Within PBEsol, PtCuAl2 (space group I-4m2) is found to have a ρ(300 K) of 8.4 micro-ohm cm.

W3Nb5 (space group P4/mmm) was studied in r2SCAN, where its ρ(300 K) equals 10.3 micro-ohm cm.

Within r2SCAN, Pt3Y2Si (space group R-3m) (on the lattice of Y2Rh3Si) is found to have a ρ(300 K) of 20.4 micro-ohm cm.

Within r2SCAN, TiW3 (space group Ama2) (on the lattice of W3Mo) is found to have a ρ(300 K) of 88.5 micro-ohm cm.

Ni2CuMo (space group I-4m2) was studied in r2SCAN, where its ρ(300 K) equals 37.0 micro-ohm cm.

Within r2SCAN, VMoSi (space group Ima2) (on the lattice of TiMoSi) is found to have a ρ(300 K) of 84.2 micro-ohm cm.

Within PBEsol, TaTiSi2P2 (space group P4mm) is found to have a ρ(300 K) of 20.5 micro-ohm cm.

Within PBEsol, ordered W0.5Mo0.5Rh (space group Pmmm) is found to have a ρ(300 K) of 7.2 micro-ohm cm.